CH2CHCHCH on Ru(0001)
functional: RPBE//rev-vdW-DF2
remark: the same calculation in rev-vdW-DF2 missed its lab check
formation energy (against CH4(g) and H2(g)): 4.25 eV